Calculated properties

formula & space group & system & theory & remark & result \\
\hline
monoclinic P21/c ZrO$_2$ doped with 6.25% C on the cation sites & - & σ = 0, single SQS configuration, Zr$_{30}$C$_2$O$_{64}$ & r²SCAN+rVV10 & not checked against measurements & Hill-averaged bulk modulus 198 GPa; shear modulus G (VRH) 87 GPa \\
amorphous SiO$_2$ with 4.1×10¹⁴ OH/cm² & - & Mo(CO)6 adsorbed on a full inhibitor layer of HCOOH (bound by HCOOH + OH* → CHO2* + H2O; 4.1 per nm²), less one molecule per cell,, A = 1.45 nm² per cell & rev-vdW-DF2//r²SCAN+rVV10 & not checked against measurements; one patch of a glass that a learned potential made; the slab has a lower form & ΔE$_{ads}$ for the molecularly adsorbed state (negative = stable) -0.59 eV \\
the aqueous cleavage of the Ge-Si bond of Ge(SiH3)(OH)2-SiH3 (a cluster model of SiGe) by two HF & - & 3 further explicit waters, etchant at 1 mol/L, its parts already together, direct path with no adduct & r²SCAN-D4/SMD//B3LYP-D4 & this method missed its lab check; the change with temperature is unreliable; ωB97M-V's barriers for Ge and SiGe are far above those from measured etch rates & decadic logarithm of the Eyring–Polanyi rate per bond in s⁻¹ at 80 °C with the pre-formed etchant complex at 1 mol dm⁻³ -9.9 \\
pristine platinum (111) surface & - & one impact of a neutral 6.8 eV Xe atom, incidence angle 45° from the surface normal, impact parameters 1.72 and 1.99 Å to two top-layer Pt atoms, slab at 0 K & r²SCAN molecular dynamics & not checked against measurements; one trajectory, not a mean & number of unhealed bond breaks in the slab 0.00 \\
the gas-phase ligand exchange Si(CH3)3(N(CH3)2) + BH3 → SiH(CH3)3 + BH2N(CH3)2 & - & - & PBE0-D3(BJ)//ωB97X-D3(BJ) & not checked against measurements & enthalpy of reaction at 298 K -116.8 kJ mol⁻¹ \\
GaSb & F-43m & slip by 1/6[11-2] on (111), in the glide set, under 2% tensile biaxial strain in the plane & r2SCAN & not checked against measurements & γ$_{usf}$ with in-plane atomic positions held fixed and relaxation along the plane normal 1028 mJ/m²; normalised shear displacement at the peak of the γ-line, out-of-plane relaxation only 0.5; ideal shear strength (atoms relaxed only normal to the slip plane) 13.32 GPa; γ-surface energy at the full slip vector, atoms relaxed only perpendicular to the slip plane 62.0 mJ/m² \\
gaseous tBuF⁺ & - & doublet, cation of: tert-butyl fluoride & ωB97X-D3(BJ) & - & shortest carbon–hydrogen bond length 1.095 Å; longest C–H bond length 1.108 Å; smallest carbon-carbon bond distance 1.493 Å; longest C–C bond distance 1.948 Å; d(C-F) 1.321 Å \\
pristine molybdenum (110) surface & - & one impact of a neutral 15 eV Ar atom, normally incident, aimed 0.87 Å from a top-layer Mo atom and 0.84 Å from one 2.1 Å deep, substrate temperature 0 K, depths relative to the highest substrate atom, negative above it & r²SCAN molecular dynamics & one trajectory, not a mean & increase in potential energy at t = 49.4 fs 4.84 eV; increase in potential energy at t = 63.6 fs 6.01 eV; increase in potential energy at t = 76.3 fs 5.06 eV; increase in potential energy at t = 88.3 fs 5.07 eV; increase in potential energy at t = 111.8 fs 6.02 eV; increase in potential energy at t = 123.4 fs 6.24 eV \\
gaseous EtOH & - & name: ethanol & ωB97M-V//ωB97X-D3(BJ) & - & vertical ionisation energy (VIE) 10.61 eV; adiabatic IP 10.17 eV \\
clean Si(001)-(2×1) surface & - & band of the bend of GeH bonded to three Si (2 modes per cell) at the reacting site after the step SiH2Cl2(g) → SiHCl2* + H* (at neighbouring atoms of two dimers in one row (bare Ge and bare Ge)), in-plane cell area of 2.4 nm² & r²SCAN+rVV10 & the product may have lower forms & lowest harmonic frequency in the band 572 cm-1; upper end of the band's harmonic frequency range 576 cm-1 \\
an adlayer of CH3C on Si-terminated TaSi2(10-12) & - & 1.53 nm² cell & rev-vdW-DF2 & not checked against measurements & E$_f$ per adsorbate at 0.7 nm⁻² (average, referenced to CH$_4$(g) and H$_2$(g)) 1.31 eV; E$_f$ per adsorbate at 2.6 nm⁻² (average, referenced to CH$_4$(g) and H$_2$(g)) 1.34 eV; E$_f$ per adsorbate at 3.9 nm⁻² (average, referenced to CH$_4$(g) and H$_2$(g)) 1.46 eV; E$_f$ per adsorbate at 4.6 nm⁻² (average, referenced to CH$_4$(g) and H$_2$(g)) 1.59 eV; E$_f$ per adsorbate at 6.5 nm⁻² (average, referenced to CH$_4$(g) and H$_2$(g)) 1.82 eV; E$_f$ per adsorbate at 9.2 nm⁻² (average, referenced to CH$_4$(g) and H$_2$(g)) 2.12 eV \\
bare NiAl(110) & - & Cl atom (bonded to Si; one of 2 alike) of intact adsorbed SiCl2, coverage 1.08 per nm² & r²SCAN on r²SCAN+rVV10 geometries & - & Bader effective charge of chlorine in the ground state -0.75 e; Bader charge on core-ionised Cl, counting the hole's positive charge -0.09 e; Bader electron gain ΔN of the adsorbate in response to core ionization (overestimates the transferred charge) 0.77 \\
bare TiN(100) vs. amorphous SiO$_2$ (4.1 OH nm⁻²) & - & initial uptake of HfCl4 after the inhibitor butylphosphonic acid (100 Pa; a full layer wherever it stays), p$_{precursor}$ = 10 Pa & transition-state theory on optB88-vdW//r²SCAN+rVV10 (no better than guessing on published processes) & r2SCAN+rVV10 missed its lab check on sticking probabilities; first steps on ideal surfaces, not a film's selectivity; one patch of a glass that a learned potential made; the slab has a lower form; this approach missed its lab check on selectivity; uptake on SiO2 may be too high; uptake on TiN(100) may be too low & log10(rate on TiN(100) / rate on SiO$_2$) at 150 °C -61.3; log10(rate on TiN(100) / rate on SiO$_2$) at 250 °C -50.5; log10(rate on TiN(100) / rate on SiO$_2$) at 350 °C -43.2 \\
SiF$_4$ adsorbate on hydroxylated monoclinic HfO$_2$($\bar{1}$11) with surface densities of 2.3 nm⁻² terminal OH, 2.3 nm⁻² bridging OH and 2.3 nm⁻² H$_2$O & - & 0.76 intact molecules per nm² & r²SCAN+rVV10 & a bond of the surface opens & length of the shortest adsorbate-to-surface F-Hf bond 2.18 Å; length of the shortest adsorbate-to-surface Si-O bond 1.80 Å; shortest H···F hydrogen-bond distance (surface O-H donor) 1.75 Å; maximum adsorption-induced Si–F bond length change 0.232 Å \\
hydrogen-terminated silicon (100) (2×1, one hydrogen per dimer atom) compared to amorphous SiO$_2$ with 4.1 OH groups per square nanometer & - & initial uptake of tricarbonyl(trimethylenemethane)ruthenium after the inhibitor (dimethylamino)trimethylsilane (100 Pa; a full layer wherever it stays), p$_{precursor}$ = 10 Pa & transition-state theory on r²SCAN+rVV10 (no better than guessing on published processes) & this method missed its lab check on sticking probabilities; first steps on ideal surfaces, not a film's selectivity; one patch of a glass that a learned potential made; the limits are for a further step that takes 1 s or no time; the reference surface relaxed to a lower form; the slab has a lower form; this approach missed its lab check on selectivity; uptake on H-terminated Si is rough; uptake on SiO2 is rough & lower limit on log10 of the uptake rate on H-terminated Si normalized to that on SiO$_2$ at 150 °C 16.1; lower limit on log10 of the uptake rate on H-terminated Si normalized to that on SiO$_2$ at 250 °C 13.5; high end of the range of log10(rate of uptake on Si with H termination / rate on SiO$_2$) at 150 °C 19.8; high end of the range of log10(rate of uptake on Si with H termination / rate on SiO$_2$) at 250 °C 18.4 \\
gaseous GaPhCl2 & - & name: dichloro(phenyl)gallium & binary-encounter-Bethe (BEB) theory on Hartree-Fock orbitals with an ωB97M-V threshold & not checked against measurements & maximum of the total ionization cross section σ$_{ion}$(E) for electron collisions 20.4 Å²; electron energy at the peak of the ionisation cross section 74 eV \\